Relaxed structures from a DFT study of the reaction Rh(CH2CHCHCH2)(Cp)* + O* → Rh(cyclo[CCHCHCHCH])(CH2CHCHCH2)* + OH* on Rh(211) precovered with 7.9 O per nm²

They can include metastable forms and reference structures, such as a clean host or a free molecule. Learned potentials proposed many of the starting structures, and made any amorphous part.

A slab (O14Rh120), relaxed in rev-vdW-DF2 with the first 60 atoms held:
134
Lattice="13.4753 0 0 -2.6951 13.2031 0 0 0 27.5" pbc="T T F"
Rh 6.738 0 6
Rh -0.27 1.32 6
Rh 6.199 2.641 6
Rh -0.808 3.961 6
Rh 5.66 5.281 6
Rh -1.347 6.601 6
Rh 5.121 7.922 6
Rh -1.887 9.242 6
Rh 4.582 10.562 6
Rh -2.426 11.883 6
Rh 2.156 0.44 6.778
Rh 8.624 1.76 6.778
Rh 1.617 3.081 6.778
Rh 8.085 4.401 6.778
Rh 1.078 5.721 6.778
Rh 7.546 7.042 6.778
Rh 0.539 8.362 6.778
Rh 7.007 9.682 6.778
Rh 0 11.002 6.778
Rh 6.468 12.323 6.778
Rh 11.05 0.88 7.556
Rh 4.043 2.2 7.556
Rh 10.511 3.521 7.556
Rh 3.504 4.841 7.556
Rh 9.972 6.161 7.556
Rh 2.965 7.482 7.556
Rh 9.433 8.802 7.556
Rh 2.426 10.122 7.556
Rh 8.894 11.443 7.556
Rh 1.887 12.763 7.556
Rh 0 0 8.334
Rh 6.468 1.32 8.334
Rh -0.539 2.641 8.334
Rh 5.929 3.961 8.334
Rh -1.078 5.281 8.334
Rh 5.39 6.601 8.334
Rh -1.617 7.922 8.334
Rh 4.851 9.242 8.334
Rh -2.156 10.562 8.334
Rh 4.312 11.883 8.334
Rh 8.894 0.44 9.112
Rh 1.887 1.76 9.112
Rh 8.355 3.081 9.112
Rh 1.347 4.401 9.112
Rh 7.816 5.721 9.112
Rh 0.808 7.042 9.112
Rh 7.277 8.362 9.112
Rh 0.27 9.682 9.112
Rh 6.738 11.002 9.112
Rh -0.269 12.323 9.112
Rh 4.312 0.88 9.89
Rh 10.78 2.2 9.89
Rh 3.773 3.521 9.89
Rh 10.241 4.841 9.89
Rh 3.234 6.161 9.89
Rh 9.702 7.482 9.89
Rh 2.695 8.802 9.89
Rh 9.163 10.122 9.89
Rh 2.156 11.443 9.89
Rh 8.624 12.763 9.89
Rh 13.182 1.351 10.646
Rh 12.116 6.631 10.642
Rh 5.111 7.901 10.64
Rh 11.575 9.283 10.647
Rh 11.034 11.898 10.625
Rh 4.032 13.173 10.633
Rh 6.191 2.605 10.658
Rh 12.645 3.992 10.693
Rh 5.647 5.25 10.669
Rh 4.569 10.534 10.68
Rh 2.134 0.477 11.407
Rh 8.605 1.731 11.426
Rh 1.597 3.115 11.377
Rh 8.05 4.377 11.415
Rh 7.537 7.022 11.363
Rh 0.543 8.389 11.399
Rh 6.981 9.647 11.406
Rh 6.454 12.296 11.405
Rh 1.015 5.751 11.498
Rh -0.036 11.029 11.454
Rh 11.061 0.869 12.184
Rh 4.008 2.219 12.177
Rh 10.511 3.504 12.165
Rh 3.472 4.866 12.163
Rh 9.949 6.138 12.158
Rh 2.959 7.48 12.178
Rh 9.422 8.773 12.162
Rh 2.412 10.129 12.165
Rh 8.887 11.443 12.169
Rh 1.876 12.764 12.155
Rh 0.006 0.095 12.931
Rh -1.62 8.058 12.931
Rh 6.5 1.193 13.018
Rh 5.387 6.477 13.01
Rh 12.85 2.687 13.11
Rh 5.974 3.814 13.051
Rh 12.309 5.413 13.111
Rh 4.876 9.149 13.084
Rh -2.167 10.732 13.121
Rh 4.371 11.742 13.084
Rh 8.958 0.308 13.746
Rh 1.835 1.888 13.718
Rh 8.355 3.027 13.714
Rh 7.833 5.638 13.735
Rh 6.787 10.868 13.704
Rh -0.3 12.502 13.736
Rh 1.223 4.514 13.84
Rh 7.336 8.288 13.763
Rh 0.232 9.887 13.816
Rh 0.825 7.143 13.854
Rh 9.864 7.416 14.447
Rh 9.143 9.914 14.459
O 3.907 12.994 14.55
Rh 10.73 2.095 14.571
Rh 3.747 3.829 14.575
Rh 10.179 4.682 14.644
O -0.615 8.293 14.608
Rh 8.854 12.589 14.592
Rh 4.308 1.283 14.662
O 0.465 2.871 14.743
Rh 3.404 6.487 14.698
O 6.535 6.748 14.674
Rh 2.713 9.321 14.735
O 5.416 2.916 14.84
O 4.358 8.293 14.816
Rh 2.245 11.929 14.787
O 11.374 6.125 14.866
O 10.39 11.37 14.877
O 10.108 0.384 15.385
O 2.425 4.922 15.382
O 1.252 10.368 15.44
O 0.619 13 15.409
O 9.282 3.187 15.47
O 1.918 7.611 15.469
